Calculated properties

| Crystal | Symmetry | System | Theory | Remark | Result |
|---|---|---|---|---|---|
| amorphous form of InGaZnO₄ | - | O atom (bonded to 1 In and 2 Ga; 2.67 Å from the defect) at an O vacancy holding one H (charge +1; as H on metal; the missing O was bonded to 1 In, 1 Ga and 1 Zn; nearest metals Zn at 2.0 Å, Ga at 2.0 Å, In at 2.5 Å, Ga at 2.7 Å and Ga at 3.1 Å) | LAK on r2SCAN geometries | such values missed their lab check; a learned potential made the glass | nuclear quadrupole coupling constant C_Q of ¹⁷O 5.04 MHz |
| RbCu4Se3 | P4/mmm | r2SCAN structure | LAK + Boltzmann transport with a constant mean free path | the same calculation in r2SCAN missed its lab check; so anisotropic that a polycrystal's value can lie far from the mean | initial slope dρ_H/dB of the ordinary Hall resistivity for B ∥ a at 295 K (negative if electron-like) 13.4 ×10⁻¹⁰ m³/C; low-field ordinary R_H (295 K, H ∥ c) 7.53 ×10⁻¹⁰ m³/C; 295 K ordinary Hall coeff. (low field, avg. over directions, − for electrons, + for holes) 11.5 ×10⁻¹⁰ m³/C |
| SiBr2I2 adsorbed on Si-terminated HfSi(210) (axes b < c < a) | - | - | detailed balance with unit sticking on rev-vdW-DF2 | this method missed its lab check on binding energies; an adsorbate has partly split; some starts fell apart, so it may be short-lived | log10(k_des/s⁻¹) at 200 °C -16.9; log10(k_des/s⁻¹) at 300 °C -11.1; log10(k_des/s⁻¹) at 400 °C -7.0 |
| isolated As⁰–Hf⁰ atom pair | - | lowest electronic state found, relative to the separate atoms | scalar-relativistic CCSD(T) | not checked against measurements; lacks spin-orbit coupling, which matters here; less sure, as one determinant describes the pair poorly | potential energy of interaction with the atoms 1.3 Å apart 48.00 eV; potential energy of interaction with the atoms 2.2 Å apart -3.202 eV |
| the Σ29 (520)[001] symmetric tilt grain boundary in diamond-cubic C | - | - | r²SCAN | not checked against measurements | γ_GB 3.418 J m⁻²; boundary excess volume V_xs per unit area 0.11 Å |
| diamond cubic elemental silicon | - | Ta on a lattice site, charge 0, spin 1/2, about D2d symmetry, nucleus: Si with 4 Si at 2.36 Å, 8.04 Å from the atom with the most spin, mean of 8 alike | DD-PBE0 on HSE06 geometries | - | integrated spin magnetization in the atom's Voronoi volume 0.001 electrons |
| the gas-phase dissociative ionization e⁻ + TeCl(NMe2) → Te(NMe2) + Cl⁺ + 2 e⁻ | - | - | CCSD(T)//ωB97X-D3(BJ) | not checked against measurements | thermodynamic threshold (T = 0 K) 15.64 eV |
| gas-phase ion-pair formation e⁻ + Zr(NMe2)(OH) → Zr(NMe2)⁺ (rearranged) + OH⁻ + e⁻ | - | - | CCSD(T)//ωB97X-D3(BJ) | not checked against measurements; a ground state's spin is unsure | thermodynamic threshold (T = 0 K) 9.50 eV |
| hexagonal boron nitride | - | C interstitial | DD-RSH-CAM | a lower state may be missing; this method missed its lab check | most positive stable charge state 2 e; lower end of the stable charge-state range -2 e |
| the gas-phase reaction TiEtCl3 → TiHCl3 + C2H4 | - | - | transition-state theory on ωB97M(2)//PBE0-D3(BJ) | not checked against measurements; the saddle lies below the separated products | log10 of the first-order rate coefficient at the high-pressure limit, in s⁻¹, at 200 °C -3.0; log10 of the first-order rate coefficient at the high-pressure limit, in s⁻¹, at 300 °C -0.2; log10 of the first-order rate coefficient at the high-pressure limit, in s⁻¹, at 400 °C 1.8 |
| interstitial molecular O₂ in amorphous In-Ga-Zn-O with In:Ga:Zn of 1:2:1 | - | at a site beside a void where it rests at charge 0 as a triplet O2 molecule, with O bonded to no metal, and O bonded to no metal | HSE06 (relaxed in HSE06) | a learned potential made the glass; not checked against measurements, and a related check on crystals missed; one site in one model | effective U parameter (correlation energy) 0.38 eV |
| low-cristobalite SiO₂(101) with 4.9 single silanol groups per square nanometre | - | reaction O-Hf(NEtMe)3* + N2H4 → O-Hf(NEtMe)2(NHNH2)* + HNEtMe (co-reactant's ligand exchange; following O-H* + Hf(NEtMe)4 → O-Hf(NEtMe)3* + HNEtMe; the grafted Hf is bonded to one O and one OH of the surface), 1.63 nm² cell | RPBE//r2SCAN+rVV10 | r2SCAN+rVV10 missed its lab check on barriers; a barrierless path may exist; a higher saddle may lie on the way; a lower path may exist | activation energy with respect to the adsorbed reactant 1.28 eV; E_TS − E(separated reactants) 1.02 eV |
| cleavage of iodine from surface-bound SiI₄, with SiI₃ and I both staying adsorbed, on TaSi₂(101̄2) terminated by silicon | - | - | r2SCAN+rVV10//rev-vdW-DF2 | the same calculation in rev-vdW-DF2 missed its lab check; it probably has a faster way to split | energy barrier for the surface reaction from the adsorbed initial state 0.09 eV; transition-state energy referenced to the vapour-phase reactant -0.66 eV |
| O-precovered Ru(0001) (0.25 ML, hcp sites, 2×2) | - | surface Ru atom (bonded to H, O and 9 Ru; 1.1 Å below the adsorbate-free surface's top heavy atom; one of 2 alike) beside reacted B2H6 (split into B2H5 (on Ru) and H (on Ru)), coverage 0.99 per nm² | r2SCAN ΔSCF on r2SCAN+rVV10 geometries | its lab check passed, but had no case like this; other products may be lower | Ru 3d5/2 BE (vs. E_F, one-point calibration to experiment) 280.09 eV; Ru 3d5/2 CLS relative to the substrate component 0.09 eV; ΔBE_initial(Ru 3d5/2) vs. substrate peak 0.15 eV; final-state relaxation term in BE(Ru 3d5/2) − BE(substrate Ru 3d5/2) -0.06 eV |
| gas-phase reaction NiCl2 → NiCl + Cl | - | - | a collision-limit estimate on CCSD(T)//PBE0-D3(BJ) with Lindemann falloff | not checked against measurements; the program warned about an electronic state; a large T1 diagnostic | log10 of the upper-bound rate coefficient in s⁻¹ (300 °C, 100 Pa N₂ buffer gas) -22.3 |
| isolated Au⁰–Bi⁰ atom pair | - | lowest electronic state found, head-on collision, by centre-of-mass energy | scalar-relativistic MP2 | not checked against measurements; lacks spin-orbit coupling, which matters here | r_min at 1 eV 2.048 Å; r_min at 3 eV 1.962 Å; r_min at 10 eV 1.797 Å; r_min at 30 eV 1.588 Å; r_min at 100 eV 1.326 Å |